rev-vdW-DF2 + harmonic transition-state theory predicts that inward diffusion of C at the stepped Rh(211) surface (1.4 C atoms/nm², from its most stable site up to 2.15 Å deep to that 2.15 to 4.3 Å deep) (remark: this method missed its lab check) has a log₁₀ k (T = 200 °C, k in s⁻¹) of -9.1, a log₁₀ k (T = 300 °C, k in s⁻¹) of -5.3 and a log₁₀ k (T = 400 °C, k in s⁻¹) of -2.6.

transition-state theory on r²SCAN+rVV10 predicts that the reaction Si-O + HCl → Si-Cl + H-O of one molecule with one Si-O bond in amorphous-phase Hf2Si2O5N2 (scission of one 1.61 Å bond chosen for its low-lying transition state, with 3 O and 1 N around the attacked silicon and 2 Si subtending 176° at the leaving oxygen) (remark: not checked against measurements; a learned potential made the glass; may be several orders of magnitude too high; the search is unsure in glasses with a metal; includes the molecule's move from another atom, where it may react more easily; the attacked bond doesn't fully break; a higher saddle may lie on the way; no tunnelling or back reaction) has a log10 of the reaction rate constant k in s⁻¹ at 25 °C, starting from the molecular precursor state beside the bond of 0.3.

BEEF-vdW + harmonic transition-state theory on rescaled rev-vdW-DF2 geometries and vibrations gives outward diffusion of O at the Si-terminated TaSi2(10-12) surface (the most weakly bound atom of an adsorbed layer of 9.8 O atoms/nm² (10 per cell), with the others left on the surface, from its most stable site up to 2.15 Å deep to that on the surface) (remark: not checked against measurements; a whole plane shifted sideways, so it may depend on the slab's size) a log₁₀ k (T = 200 °C, k in s⁻¹) of -13.2, a log₁₀ k (T = 300 °C, k in s⁻¹) of -8.7 and a log₁₀ k (T = 400 °C, k in s⁻¹) of -5.4.

rev-vdW-DF2 + harmonic transition-state theory gives outward diffusion of N at the Al/Ru-terminated RuAl(110) surface (1.3 N atoms/nm², from its most stable site 2.15 to 4.3 Å deep to that up to 2.15 Å deep) (remark: not checked against measurements) a log₁₀ k (T = 200 °C, k in s⁻¹) of -1.1, a log₁₀ k (T = 300 °C, k in s⁻¹) of 1.4 and a log₁₀ k (T = 400 °C, k in s⁻¹) of 3.2.